DFT results

When tetragonal gold copper tin antimonide Au2Cu2SnSb [I4mm] is calculated with DFT-LDA, the density of electronic states g(E) within roughly 0.4 eV on either side of the Fermi level is 0.331 states/eV per atom.
When C replacing N in tetragonal U2N2Te [I4/mmm] (1 out of 10) is calculated with r2SCAN meta-GGA, the density of electronic states g(E) within roughly 0.4 eV on either side of the Fermi level is 0.738 states/eV per atom, the spin polarization P close to the Fermi level is 99.34 %, the total spin moment m_s of the cell is 19 μ_B and the largest on-site spin moment is 1.931 μ_B.
We ran GGA-PBEsol on O replacing N in hexagonal Zr4GaPN2 [P-6m2] (1 out of 8) and found that its density of electronic states g(E) within roughly 0.4 eV on either side of the Fermi level is 0.330 states/eV per atom.
When Al replacing Pt in tetragonal intermetallic TaPt2 [I4/mmm] (1 out of 18) is calculated with SOGGA11 (remark: doubtful: the average over energy may be far from the value at the Fermi level itself, and can even change the other way), the density of electronic states g(E) within roughly 0.4 eV on either side of the Fermi level is 0.356 states/eV per atom.